{"formula": "InAl7N8", "sg": "Cm", "case": "B on Al's site, an ordered alloy, on the 4b site with 4 N neighbours at a mean 1.89 Å, with the pure elements as reservoirs", "xc": "DFT-HSE06", "remark": "not checked against measurements", "ΔHf (EF = E_VBM + Eg/2) [eV]": 2.49, "preferred defect charge q with the electron chemical potential at mid-gap [e]": 0.00, "formation energy at the VBM for charge state +1 [eV]": 1.66, "formation energy at the VBM for charge state 0 [eV]": 2.49}
{"formula": "B-Ta2O5", "case": "Pt substitutional on Ta, chemical potentials referenced to the elemental phases", "xc": "DFT-HSE06", "remark": "a hybrid suits this metal reservoir poorly; not checked against measurements", "ΔHf (EF = E_VBM + Eg/2) [eV]": 9.37, "preferred defect charge q with the electron chemical potential at mid-gap [e]": -1, "formation energy at the VBM for charge state +2 [eV]": 8.64, "formation energy at the VBM for charge state 0 [eV]": 10.31, "formation energy at the VBM for charge state -1 [eV]": 11.75, "formation energy at the VBM for charge state -2 [eV]": 15.39}
{"formula": "AlN (aluminum nitride)", "case": "Ni interstitial, chemical potentials referenced to the elemental phases", "xc": "r²SCAN with HSE06 band edges", "remark": "a lower state may be missing; not checked against measurements", "ΔHf (EF = E_VBM + Eg/2) [eV]": 5.38, "preferred defect charge q with the electron chemical potential at mid-gap [e]": 0.00}
{"formula": "zinc-blende InP", "sg": "F-43m", "case": "interstitial W, with the pure elements as reservoirs", "xc": "rev-vdW-DF2 with HSE06 band edges", "remark": "a lower state may be missing; not checked against measurements", "ΔHf (EF = E_VBM + Eg/2) [eV]": 5.07, "preferred defect charge q with the electron chemical potential at mid-gap [e]": 2}